Computed values

crystal; theory; n-type Schottky barrier [eV]
Bi (0001) on top of Ta₂O₅ (110) (B-type pentoxide type); r2SCAN+rVV10 with HSE06 band edges; 2.10